First-principles data

BCaNRu (No. 129), 99Ru Mössbauer spectroscopy by DFT-r2SCAN → isomer shift against Ru metal (Ru) -0.02 mm/s, quadrupole coupling (Ru) -0.09 mm/s, field gradient Vzz (Ru) -1.16 ×10²¹ V/m², field gradient's asymmetry (Ru) 0.00
CdRuCl6 (cadmium ruthenium chloride) (No. 12), 99Ru Mössbauer spectroscopy by r²SCAN+rVV10 → isomer shift against Ru metal (Ru) -0.37 mm/s, quadrupole coupling (Ru) -1.62 mm/s, field gradient Vzz (Ru) -20.8 ×10²¹ V/m², field gradient's asymmetry (Ru) 0.00
Sr6Mn2RuO12 (strontium manganese ruthenium oxide) (No. 12), 99Ru Mössbauer spectroscopy by DFT-r2SCAN → isomer shift against Ru metal (Ru) 0.06 mm/s, quadrupole coupling (Ru) 0.04 mm/s, field gradient Vzz (Ru) 0.49 ×10²¹ V/m², field gradient's asymmetry (Ru) 0.15
Ta-Ru-Pt compound Ta2RuPt (No. 12), 99Ru Mössbauer spectroscopy by DFT-r2SCAN → isomer shift against Ru metal (Ru) -0.01 mm/s, quadrupole coupling (Ru) 0.45 mm/s, field gradient Vzz (Ru) 5.80 ×10²¹ V/m², field gradient's asymmetry (Ru) 0.22
Mn-Ru-Ir compound MnRuIr2 (No. 123), 99Ru Mössbauer spectroscopy by DFT-r2SCAN → isomer shift against Ru metal (Ru) -0.11 mm/s, quadrupole coupling (Ru) -0.04 mm/s
InRu2O6 (indium ruthenium oxide) (No. 164), 99Ru Mössbauer spectroscopy by DFT-r2SCAN → isomer shift against Ru metal (Ru) -0.10 mm/s, quadrupole coupling (Ru) 0.61 mm/s, field gradient Vzz (Ru) 7.91 ×10²¹ V/m², field gradient's asymmetry (Ru) 0.54
InRuI6 (indium ruthenium iodide) (No. 5), 99Ru Mössbauer spectroscopy by r²SCAN+rVV10 → isomer shift against Ru metal (Ru) -0.71 mm/s, quadrupole coupling (Ru) -1.26 mm/s, field gradient Vzz (Ru) -16.2 ×10²¹ V/m², field gradient's asymmetry (Ru) 0.06
hexagonal perovskite Ba3DyO9Ru2, 99Ru Mössbauer spectroscopy by DFT-r2SCAN → isomer shift against Ru metal (Ru) -0.06 mm/s, quadrupole coupling (Ru) -0.74 mm/s, field gradient Vzz (Ru) -9.58 ×10²¹ V/m², field gradient's asymmetry (Ru) 0.00
V-W-Ru compound V14WRu (No. 65), 99Ru Mössbauer spectroscopy by DFT-r2SCAN → isomer shift against Ru metal (Ru) 0.23 mm/s, quadrupole coupling (Ru) -0.12 mm/s, field gradient Vzz (Ru) -1.52 ×10²¹ V/m², field gradient's asymmetry (Ru) 0.76
KTlRuBr6 (potassium thallium ruthenium bromide) (No. 163), 99Ru Mössbauer spectroscopy by r²SCAN+rVV10 → isomer shift against Ru metal (Ru) -0.75 mm/s, quadrupole coupling (Ru) 0.02 mm/s, field gradient Vzz (Ru) 0.29 ×10²¹ V/m², field gradient's asymmetry (Ru) 0.00
Zr6RuGe2 (zirconium ruthenium germanide) (No. 189), 99Ru Mössbauer spectroscopy by DFT-r2SCAN → isomer shift against Ru metal (Ru) 0.34 mm/s, quadrupole coupling (Ru) 0.97 mm/s, field gradient Vzz (Ru) 12.5 ×10²¹ V/m², field gradient's asymmetry (Ru) 0.00
K2RuTe3O12 (R-3m), 99Ru Mössbauer spectrum by DFT-r2SCAN → isomer shift against Ru metal (Ru) -0.21 mm/s, quadrupole coupling (Ru) -1.17 mm/s, field gradient Vzz (Ru) -15.1 ×10²¹ V/m², field gradient's asymmetry (Ru) 0.00
Hf-Ru-Rh compound Hf5RuRh4 (No. 123), 99Ru Mössbauer spectroscopy by DFT-r2SCAN → isomer shift against Ru metal (Ru) -0.07 mm/s, quadrupole coupling (Ru) 0.11 mm/s, field gradient Vzz (Ru) 1.38 ×10²¹ V/m², field gradient's asymmetry (Ru) 0.00
La-Co-Ru-Ir compound La8CoRuIr2 (No. 10), 99Ru Mössbauer spectroscopy by DFT-r2SCAN → isomer shift against Ru metal (Ru) 0.38 mm/s, quadrupole coupling (Ru) 0.38 mm/s, field gradient Vzz (Ru) 4.86 ×10²¹ V/m², field gradient's asymmetry (Ru) 0.22
K2Ru(SO4)2·6H2O (No. 14), 99Ru Mössbauer spectroscopy by DFT-r2SCAN → isomer shift against Ru metal (Ru) -1.04 mm/s, quadrupole coupling (Ru) -0.26 mm/s, field gradient Vzz (Ru) -3.33 ×10²¹ V/m², field gradient's asymmetry (Ru) 0.44
Sr2InRuO6 (Fm-3m), 99Ru Mössbauer spectrum by DFT-r2SCAN → isomer shift against Ru metal (Ru) 0.08 mm/s, quadrupole coupling (Ru) -0.01 mm/s, field gradient Vzz (Ru) -0.075 ×10²¹ V/m², field gradient's asymmetry (Ru) 0.00
Ru-Be compound RuBe2 (No. 194), 99Ru Mössbauer spectroscopy by DFT-r2SCAN → isomer shift against Ru metal (Ru) -0.19 mm/s, quadrupole coupling (Ru) -0.02 mm/s, field gradient Vzz (Ru) -0.32 ×10²¹ V/m², field gradient's asymmetry (Ru) 0.00
Nb-Ru-Pd compound Nb6RuPd (No. 139), 99Ru Mössbauer spectroscopy by DFT-r2SCAN → isomer shift against Ru metal (Ru) 0.10 mm/s, quadrupole coupling (Ru) -1.02 mm/s, field gradient Vzz (Ru) -13.1 ×10²¹ V/m², field gradient's asymmetry (Ru) 0.00
Ru-Au-Al compound RuAuAl2 (No. 123), 99Ru Mössbauer spectroscopy by DFT-r2SCAN → isomer shift against Ru metal (Ru) -0.50 mm/s, quadrupole coupling (Ru) 0.18 mm/s, field gradient Vzz (Ru) 2.38 ×10²¹ V/m², field gradient's asymmetry (Ru) 0.00
Y-Ru-Au compound Y4RuAu3 (No. 123), 99Ru Mössbauer spectroscopy by DFT-r2SCAN → isomer shift against Ru metal (Ru) -0.17 mm/s, quadrupole coupling (Ru) 0.20 mm/s, field gradient Vzz (Ru) 2.54 ×10²¹ V/m², field gradient's asymmetry (Ru) 0.00
Cr6RuSi (chromium ruthenium silicide) (No. 200), 99Ru Mössbauer spectroscopy by DFT-r2SCAN → isomer shift against Ru metal (Ru) 0.23 mm/s, quadrupole coupling (Ru) 0.43 mm/s, field gradient Vzz (Ru) 5.54 ×10²¹ V/m², field gradient's asymmetry (Ru) 0.00
Sc-Fe-Ru compound Sc2FeRu3 (No. 166), 99Ru Mössbauer spectroscopy by DFT-r2SCAN → isomer shift against Ru metal (Ru) 0.20 mm/s, quadrupole coupling (Ru) 0.26 mm/s, field gradient Vzz (Ru) 3.37 ×10²¹ V/m², field gradient's asymmetry (Ru) 0.50
Sr3NiRu2O9 (strontium nickel ruthenium oxide) (No. 164), 99Ru Mössbauer spectroscopy by DFT-r2SCAN → isomer shift against Ru metal (Ru) 0.03 mm/s, quadrupole coupling (Ru) -0.06 mm/s, field gradient Vzz (Ru) -0.78 ×10²¹ V/m², field gradient's asymmetry (Ru) 0.00
CoRuAs6 (C2/m), 99Ru Mössbauer spectrum by DFT-r2SCAN → isomer shift against Ru metal (Ru) -0.33 mm/s, quadrupole coupling (Ru) 0.55 mm/s, field gradient Vzz (Ru) 7.13 ×10²¹ V/m², field gradient's asymmetry (Ru) 0.25